crystal, symmetry, method, ionisation energy of a hydrogen-like donor [meV], effective donor Bohr radius aD [Å], static dielectric constant for point-charge screening
AgZn2AlS4, I-42m, r2SCAN, 48.0, 18.2, 8.3
Ba3ZnO4, R-3c, r2SCAN, 52.8, 6.35, 22.5
ScGa7N8, Cm, r2SCAN, 28.1, 24.5, 10.4
TiSnO4, P-42_1m, r2SCAN, 7.6, 14.2, 68.3
SrSn3Se4, Pm, r2SCAN+rVV10, 2.4, 87.4, 34.8
SrAg2SnS4, I222, r2SCAN+rVV10, 28.3, 19.3, 13.2
orthorhombic InS, Pnnm, r2SCAN+rVV10, 20.5, 22.5, 15.4
Ga2Si2O7, P-1, r2SCAN, 121.7, 7.7, 7.9